DFT results

[r2SCAN] trigonal Ba₂SrS₃ (P-3m1): CBM effective mass = 0.44 m₀
[r²SCAN+SOC] trigonal CsTlZn₂Sb₂ (P-3m1): CBM effective mass = 0.24 m₀
[LDA] rhombohedral GeBi₂S₄ (R-3m), 2D slab, number of layers: 1: CBM effective mass = 0.15 m₀
[PBEsol] monoclinic Ag₂GeS₃ (P2₁/c): CBM effective mass = 0.18 m₀
[PBEsol] tetragonal Mg₄AsSe₂I (I-4): CBM effective mass = 0.16 m₀
[HISS] In2SeS (P63mc), sheet, 2 layers: CBM effective mass = 0.21 m₀
[r2SCAN] HfZrSiGeO8 (I-4m2): CBM effective mass = 2.15 m₀
[PBEsol+D3(BJ)] InGaS2 (P63mc), sheet, 1 layer: CBM effective mass = 0.21 m₀
[SOGGA] orthorhombic Sn₂ZnO₃ (Pmmn): CBM effective mass = 0.39 m₀
[HSE06+D3] W2S3Te (P2/m), sheet, 1 layer: CBM effective mass = 0.43 m₀
[r2SCAN] triclinic CaTiPbO₅ (P-1): CBM effective mass = 0.46 m₀
[optB88-vdW] rhombohedral SbAt₃ (R-3), 2D slab, number of layers: 2: CBM effective mass = 0.26 m₀
[SCAN+rVV10] monoclinic Mg₃ScAlSiO₈ (Cm): CBM effective mass = 0.44 m₀
[HLE17] triclinic C₃NH₅Br (P-1), 2D slab, number of layers: 2 (remark: doubtful): CBM effective mass = 4.03 m₀
[r²SCAN+D3(BJ)] monoclinic HfTeSe₄ (C2/m), 2D slab, number of layers: 3 (remark: doubtful): CBM effective mass = 0.15 m₀
[r²SCAN+D3(BJ)] monoclinic C₃N₂H₄I (C2/m), 2D slab, number of layers: 2: CBM effective mass = 5.71 m₀
[LDA] monoclinic MgPbBr₄ (P2/m): CBM effective mass = 0.52 m₀
[r²SCAN+SOC] monoclinic CsHgBrI₂ (P2₁/m): CBM effective mass = 0.54 m₀
[r2SCAN] tetragonal Li₂TlICl₂ (I-42m): CBM effective mass = 0.54 m₀
[LAK] trigonal hafnium molybdate (P-3m1) (remark: doubtful): CBM effective mass = 0.94 m₀
[PBEsol] trigonal In₂SnSiO₆ (P31m): CBM effective mass = 0.24 m₀
[r2SCAN] cubic B₄As₃P (P-43m): CBM effective mass = 0.30 m₀
[HISS] orthorhombic InSbSe₃ (Cmc2₁), 2D slab, number of layers: 2: CBM effective mass = 0.29 m₀
[r²SCAN+D3(BJ)-ATM] orthorhombic Y₃Sc₂InN₆ (Cmmm): CBM effective mass = 0.30 m₀
[r2SCAN] Mg5S3TeSe (Imm2) (remark: doubtful): CBM effective mass = 0.33 m₀
[rVV10] monoclinic HfSnPtSe₆ (Cm) (remark: doubtful): CBM effective mass = 0.54 m₀
[PBEsol] monoclinic KRb₂Ag₃O₆ (P2/m): CBM effective mass = 0.71 m₀
[r2SCAN] monoclinic La₄N₂O₃ (C2/m): CBM effective mass = 1.02 m₀
[r2SCAN] hexagonal FrScSe₂ (P6₃/mmc): CBM effective mass = 0.58 m₀
[HSE12] monoclinic Zn₂Ge₂P₃As (C2): CBM effective mass = 0.36 m₀
[r²SCAN+D3(BJ)] rhombohedral NaAgTeI₆ (R3) (remark: doubtful): CBM effective mass = 2.60 m₀
[rVV10] orthorhombic gallium sesquisulfide (Cmc2₁), 2D slab, number of layers: 2: CBM effective mass = 0.24 m₀